{"compound": "Zr2TaGe2", "space_group": "P4/mbm", "method": "PET-OMAD-S (machine-learned potential)", "remark": "without LO-TO splitting", "maximum zone-center phonon frequency (no LO-TO splitting) [1/cm]": 274}
{"compound": "MnGa3", "space_group": "P42/mnm", "method": "MACE-MPA-0 (machine-learned potential)", "remark": "without LO-TO splitting", "maximum zone-center phonon frequency (no LO-TO splitting) [1/cm]": 265}
{"compound": "Cs2Cd2OSe2", "space_group": "C2/m", "method": "DFT (PBEsol)", "remark": "without LO-TO splitting", "maximum zone-center phonon frequency (no LO-TO splitting) [1/cm]": 550}
{"compound": "BaPtTe", "space_group": "P63/mmc", "method": "DFT (PBEsol)", "remark": "without LO-TO splitting", "maximum zone-center phonon frequency (no LO-TO splitting) [1/cm]": 141}
{"compound": "Pd6AuZn2", "space_group": "Fmmm", "method": "MACE-MPA-0 (machine-learned potential)", "remark": "without LO-TO splitting", "maximum zone-center phonon frequency (no LO-TO splitting) [1/cm]": 181}
{"compound": "Pd3Sb2", "space_group": "Ibam", "method": "DFT (PBEsol)", "remark": "without LO-TO splitting", "maximum zone-center phonon frequency (no LO-TO splitting) [1/cm]": 282}
{"compound": "La5NS4", "space_group": "R-3m", "method": "SevenNet-0 (machine-learned potential)", "remark": "without LO-TO splitting", "maximum zone-center phonon frequency (no LO-TO splitting) [1/cm]": 284}
{"compound": "Ca6O5F", "space_group": "C2/m", "method": "SevenNet-0 (machine-learned potential)", "remark": "without LO-TO splitting", "maximum zone-center phonon frequency (no LO-TO splitting) [1/cm]": 343}
{"compound": "SrZnSn2", "space_group": "P21/m", "method": "DFT (PBEsol)", "remark": "without LO-TO splitting", "maximum zone-center phonon frequency (no LO-TO splitting) [1/cm]": 203}
{"compound": "Zr3Fe2Cu", "space_group": "P4/mmm", "method": "DFT (PBEsol)", "remark": "without LO-TO splitting", "maximum zone-center phonon frequency (no LO-TO splitting) [1/cm]": 231}
{"compound": "YPt2Ge", "space_group": "P63/mmc", "method": "DFT (PBEsol)", "remark": "without LO-TO splitting", "maximum zone-center phonon frequency (no LO-TO splitting) [1/cm]": 193}
{"compound": "Sc4ZrCu5", "space_group": "P4/mmm", "method": "DFT (PBEsol)", "remark": "without LO-TO splitting", "maximum zone-center phonon frequency (no LO-TO splitting) [1/cm]": 242}
{"compound": "SrYAgSTe2", "space_group": "Cmcm", "method": "PET-MAD-S 1.6 (machine-learned potential)", "remark": "without LO-TO splitting", "maximum zone-center phonon frequency (no LO-TO splitting) [1/cm]": 232}
{"compound": "Mg5In4Al", "space_group": "P4/mmm", "method": "DFT (PBEsol)", "remark": "without LO-TO splitting", "maximum zone-center phonon frequency (no LO-TO splitting) [1/cm]": 246}
{"compound": "CsRbPdSe2", "space_group": "Imm2", "method": "DFT (PBEsol)", "remark": "without LO-TO splitting", "maximum zone-center phonon frequency (no LO-TO splitting) [1/cm]": 234}
{"compound": "Al2B2P3Sb", "space_group": "R3m", "method": "DFT (PBEsol)", "remark": "without LO-TO splitting", "maximum zone-center phonon frequency (no LO-TO splitting) [1/cm]": 743}